Formula  Symmetry  System  Method  Remark  Electronic density of states at the Fermi energy, N(E_F) [states/(eV atom)]
iridium  Fm-3m  random substitution of iridium by sulfur, 12.0 for every 100 atomic sites of the perfect crystal  PBEsol  many defects may have changed form on relaxing; not fully relaxed  0.88
scandium trialuminide  Pm-3m  fluorine atoms inserted at random interstitial positions, 12.0 for every 100 atomic sites of the perfect crystal  LDA on PBEsol geometries  the interstitials may not be on their most stable site; not fully relaxed  0.37